DFT results

formula & system & functional & remark & result \\
\hline
beta-trisilicon tetranitride & rhenium replacing silicon, M$_{tot}$ = 1 μ_B at q = -2, M$_{tot}$ = 0 μ_B at q = -3 & HISS & one charge is never the lowest (negative U); such values missed their lab check & ΔE$_{rel}$ at q = -2, initial geometry q = -3 1.04 eV; Huang–Rhys S of the final charge state -2 after a vertical transition at the geometry of charge state -3 27; energy of the effective phonon mode at charge -2, 1D configuration coordinate for the -2/-3 transition 32 meV; ΔE$_{rel}$ at q = -3, initial geometry q = -2 0.84 eV; Huang–Rhys S of the final charge state -3 after a vertical transition at the geometry of charge state -2 23; energy of the effective phonon mode at charge -3, 1D configuration coordinate for the -2/-3 transition 30 meV \\
gas-phase dissociative electron attachment e⁻ + InCl(NMe2) → InCl + NMe2⁻ & - & B2GP-PLYP-D3(BJ)//ωB97X-D3(BJ) & not checked against measurements & reaction threshold energy from thermochemistry at 0 K 0.07 eV \\
gas-phase reaction Co(CO)3(NO) → Co(CO)3 + NO & - & a collision-limit estimate on r2SCAN-D4//PBE0-D3(BJ) & not checked against measurements; the functionals disagree widely; the program warned about an electronic state & log10(k∞,max/s⁻¹) at 200 °C -10.3; log10(k∞,max/s⁻¹) at 300 °C -5.2; log10(k∞,max/s⁻¹) at 400 °C -1.6 \\
gas-phase reaction BCl2(StBu) → BCl2 + StBu & - & ωB97M(2)//PBE0-D3(BJ) & not checked against measurements & bond strength as the dissociation enthalpy at T = 298 K 432.4 kJ/mol \\
F⁻ + BH⁺ ion-pair channel of gas-phase BHF under electron impact & - & r2SCAN-D4//ωB97X-D3(BJ) & not checked against measurements & reaction threshold energy from thermochemistry at 0 K 12.88 eV \\
one W atom on free-standing monolayer 1H-WSe2 with two neighbouring empty Se columns & - & rev-vdW-DF2 on r2SCAN+rVV10 geometries & the same calculation in r2SCAN+rVV10 missed its lab check & binding strength at the deepest site, measured from the isolated atom (positive if bound) 6.66 eV; E$_{TS}$ − E$_{free}$ atom for penetration through the sheet -5.55 eV; energy at the global minimum site vs. adatom on the pristine sheet -5.34 eV; transition-state energy for passing through the sheet, relative to an adatom on the pristine sheet -4.23 eV \\
surface reaction AlHF_ads → AlH_ads + F_ads on RhAl(110), Al/Rh termination & - & r2SCAN+rVV10//rev-vdW-DF2 & the same calculation in rev-vdW-DF2 missed its lab check; a bond is so stretched that an adsorbate may be little more than its pieces & forward barrier E$_a$,fwd, referenced to the adsorbed reactant 1.67 eV \\
bare Cu(111) & reaction RuO4 → RuO3* + O* at a full inhibitor layer of HCOOH (bound by HCOOH → CHO2* + ½ H2; 6.7 per nm²), 1.48 nm² cell & r2SCAN+rVV10 & not checked against measurements; a surface atom is drawn up, over an unknown barrier; the inhibitors move aside, over an unknown barrier & reaction energy from the separated reactants to the adsorbed products -0.90 eV \\